First-principles data

When the tetragonal BaMoO₄ (001)/orthorhombic Sb₂Se₃ (100) interface is calculated with r2SCAN+rVV10, the interfacial work of separation is 0.27 J/m^2, the minimum interfacial distance is 2.88 Å and the dipole-induced potential shift at the interface is 0.01 eV.
We ran r2SCAN+rVV10 with HSE06 band edges on I4/mmm TaNi2(001) on I4/mcm Ba3TiS5(001) (remark: this method failed a lab check: a barrier's change between two metals on one substrate) and found that its n-type Schottky barrier height is 0.58 eV and its p-type Schottky barrier height is 1.62 eV.
When monolayer α-In2Se3 (tetrahedral In down) on IrTe2 is calculated with r2SCAN+rVV10, the vacuum level shift on adding the 2D layer is 1.191 eV.
We ran r2SCAN+rVV10 on the bcc Ta (111)/hexagonal Sc₂O₂S (0001) interface and found that its minimum interfacial distance is 2.01 Å and its dipole-induced potential shift at the interface is 0.50 eV.